Simulation summary

Experimentally, bulk Ga2Au (CaF2 type, Fm-3m) has a band gap of 0 eV (a metal, no gap). fluorite-type Ga2Au(111) surface (14.3 Å film) was studied in r2SCAN, where its theoretical band gap equals 0.00 eV.

trigonal Mg3STe2(11-20) surface in P-3m1, #164 (4.0 Å film) was studied in HSE06, where its theoretical smallest direct gap equals 2.446 eV.

Within PBE, the (010) surface of Ta2O5 in Pmmn (6.6 Å film) is found to have an ionization potential of 5.61 eV.

rhombohedral TlSbTe2(11-20) surface in R-3m, #166 (9.0 Å film) was studied in SevenNet-l3i5 (machine-learned potential), where its surface energy equals 0.15 J/m2.

Within PBE, the (0001) surface of InGaO3 in R-3 (4.7 Å film) is found to have an electron affinity of 3.79 eV.

Within PBE+D3(BJ), CdI2-type MgI2 in P-3m1 is found to have an electron effective mass of 0.46 m_e.

Within PBEsol, monoclinic ordered Ga0.25Al0.75N(010) surface in Cm, #8 (4.7 Å film) is found to have an ionization potential of 5.48 eV.

rhombohedral SnCSi6(11-20) surface in R3m, #160 (3.8 Å film) was studied in PBEsol (remark: doubtful: it includes the strain energy of another functional's geometry), where its surface energy equals 0.90 J/m2.

Within HSE06@PBE, rock salt SrS(001) surface (9.0 Å film) is found to have an ionization potential of 5.23 eV.

LiAgReI6 in R3 was studied in LDA, where its largest spin moment on one atom equals 1.953 μB.

As measured, bulk SiC (β (cubic, diamond-type), F-43m) has a band gap of 2.2 eV. The (110) surface of 3C-SiC in F-43m (7.7 Å film, hydrogen-capped) was studied in HSE06@PBE, where its theoretical band gap equals 3.02 eV.

Within PBEsol, LaCuSb2 in P4/nmm is found to have a density of states within about 0.2 eV of the Fermi level of 0.306 states/eV per atom.

The (100) surface of Mn2Sb in P4/nmm (7.7 Å film) was studied in PET-OMat-S (machine-learned potential) (remark: not the ground state; doubtful: the cells may differ in a second way, such as a distortion that only some of them made, so their differences needn't come from the stated change), where its surface energy equals 1.02 J/m2.

orthorhombic TiHfC(100) surface in Cmmm, #65 (14.1 Å film) was studied in PBE, where its surface energy equals 2.17 J/m2.

Within PBEsol, the (010) surface of MoFeAl6 in C2/m (7.3 Å film) (remark: doubtful) is found to have a mean distance to the nearest neighbour of 2.559 Å, a distance between the film's outermost nuclei of 5.949 Å and a shortest distance between two atoms of 2.404 Å.

Within PBE+D3(BJ), BiSbSTe2 in R3m is found to have a lattice constant a of 4.197 Å, a lattice constant c of 29.06 Å, a density of 6.944 g/cm³, a mean distance to the nearest neighbour of 2.965 Å and a mean spacing of the layers of 9.688 Å.

As measured, ZrSi2 (Cmcm) has a work function of 3.95 eV. Within PBE, the (001) surface of ZrSi2 in Cmcm (3.7 Å film) is found to have a work function of 4.18 eV.

Within HSE06@PBE, the (11-20) surface of ferroelectric LiNbO3 in R3c (10.4 Å film) is found to have an ionization potential of 7.85 eV.

Within r²SCAN+rVV10, a (001) film of MoPt2 (about 12 Å thick, with Ni for the outermost Pt) is found to have a density of states within about 0.2 eV of the Fermi level of 1.001 states/eV per atom.

CsCl-type CsBr in Pm-3m, #221 was studied in PBE+D3, where its volume equals 42.3 Å³/atom.

Within PBE, hafnium on the tantalum site (HfTa) in monoclinic Ta2AgNaS6 in C2/m, #12 (1 in 6) is found to have a theoretical widest gap near the Fermi level of 0.208 eV and a theoretical gap between filled and empty levels of 0.000 eV.

Within PBEsol, orthorhombic WPSb in Cmc21, #36 is found to have a volume of 18.0 Å³/atom.

triclinic Nb2CuLi5S8 in P1, #1 (close pair) was studied in LDA, where its theoretical widest gap near the Fermi level equals 2.063 eV and its theoretical gap between filled and empty levels equals 2.063 eV.

Fe3Ni2 in C2/m was studied in EAM (force field), where its volume equals 11.1 Å³/atom.